When the band of the Si-O stretch of OH bonded to Si (mixed with the motion of the slab's own bonds; the lower in wavenumber of 2 such; 2 modes per cell) at the reacting site after the step O-H* + SiH3(NiPr2) → O-SiH3* + HNiPr2 on amorphous SiO2 with 4.1 OH per nm² (1.5 nm² cell) is calculated with PBEsol (remark: not checked against measurements; one small patch, and a learned potential made the glass; the product may have lower forms), the IR intensity per cell with the field normal to the surface is 51 km/mol.